MoIr$_2$Co (space group No. 40), +3% uniaxial strain along [100]; PBEsol+DMFT; maximum long-time d-shell magnetic moment in the paramagnetic phase: 0.421 Bohr magnetons; maximum instantaneous local moment of a d shell: 1.770 Bohr magnetons; quasiparticle mass renormalisation: 1.423
HfZrIrCo (space group No. 216); PBEsol+DMFT (remark: not the ground state); maximum long-time d-shell magnetic moment in the paramagnetic phase: 0.816 Bohr magnetons; maximum instantaneous local moment of a d shell: 1.553 Bohr magnetons; quasiparticle mass renormalisation: 1.911
Zr2RuPt3Si4 (space group P-4m2), at 20 GPa; PBEsol+DMFT; maximum long-time d-shell magnetic moment in the paramagnetic phase: 0.000 Bohr magnetons; maximum instantaneous local moment of a d shell: 1.389 Bohr magnetons; quasiparticle mass renormalisation: 1.010
Mn$_3$Pt$_2$Fe$_3$ (space group No. 166); PBEsol+DMFT (remark: not the ground state); maximum long-time d-shell magnetic moment in the paramagnetic phase: 3.322 Bohr magnetons; maximum instantaneous local moment of a d shell: 3.533 Bohr magnetons
CoAu2PdIn (space group P3m1); PBEsol+DMFT; maximum long-time d-shell magnetic moment in the paramagnetic phase: 1.238 Bohr magnetons; maximum instantaneous local moment of a d shell: 1.705 Bohr magnetons; quasiparticle mass renormalisation: 3.207
Pd$_6$Se (space group No. 166); PBEsol+DMFT; maximum long-time d-shell magnetic moment in the paramagnetic phase: 0.068 Bohr magnetons; maximum instantaneous local moment of a d shell: 0.732 Bohr magnetons; quasiparticle mass renormalisation: 1.141
Cr$_2$Co$_3$Ir$_3$ (space group No. 69); PBEsol+DMFT; maximum long-time d-shell magnetic moment in the paramagnetic phase: 0.850 Bohr magnetons; maximum instantaneous local moment of a d shell: 2.202 Bohr magnetons; quasiparticle mass renormalisation: 1.657
V$_2$Pt$_3$S$_4$Se$_6$ (space group No. 156), -1.5% biaxial strain in the (0001) plane; PBEsol+DMFT; maximum long-time d-shell magnetic moment in the paramagnetic phase: 1.247 Bohr magnetons; maximum instantaneous local moment of a d shell: 2.053 Bohr magnetons; quasiparticle mass renormalisation: 2.015